{"compound": "orthorhombic Ni4PtCoFe2", "space_group": "Pmm2", "system": "+3% uniaxial strain along [010]", "method": "DFT (PBEsol)", "total magnetic moment per atom [μB per atom]": 1.3}
{"compound": "Li2NiTiS4", "space_group": "P2/m", "system": "+2% uniaxial strain along [001], other dimensions held", "method": "DFT (PBEsol)", "total magnetic moment per atom [μB per atom]": 0.0}
{"compound": "rhombohedral FeNi", "space_group": "R-3m", "system": "+1.5% biaxial strain in the (0001) plane", "method": "revTPSS", "total magnetic moment per atom [μB per atom]": 1.6, "experiment": "unstrained Fe0.5Ni0.5 (alloy, Fm-3m): saturation moment per atom = 1.56 μB (single crystal, 300 K, disordered, volume magnetization)"}
{"compound": "cubic Fe6La6P17", "space_group": "I-43m", "method": "DFT (PBE)", "total magnetic moment per atom [μB per atom]": 0.2}
{"compound": "WCu2Al", "space_group": "Fm-3m", "method": "DFT (PBE)", "total magnetic moment per atom [μB per atom]": 0.0}
{"compound": "Cr2PbGeI2", "system": "sheet, +1.5% biaxial strain in its plane", "method": "DFT (PBEsol)", "total magnetic moment per atom [μB per atom]": 1.4}
{"compound": "trigonal Mn2SrAs2", "space_group": "P-3m1", "system": "+2% biaxial strain in the (0001) plane", "method": "DFT (PBEsol)", "remark": "not the ground state", "total magnetic moment per atom [μB per atom]": 1.1}
{"compound": "orthorhombic MnSO4", "space_group": "Cmcm", "method": "DFT (PBE)", "total magnetic moment per atom [μB per atom]": 0.8}